Computed values

Al<sub>3</sub>Pt<sub>2</sub> (#164)
functional: vdW-DF-cx
density of states within about 0.2 eV of the Fermi level: 0.173 states/eV per atom

InPd<sub>7</sub>Sb<sub>2</sub> (#139), (100)-oriented surface, 8.0 Å slab
functional: r2SCAN
density of states within about 0.2 eV of the Fermi level: 0.442 states/eV per atom

ZnMg<sub>3</sub>Ca (#11)
functional: HSE06
density of states within about 0.2 eV of the Fermi level: 0.424 states/eV per atom

Ag3Br2Cl2 (P-1)
functional: HSE06
density of states within about 0.2 eV of the Fermi level: 0.228 states/eV per atom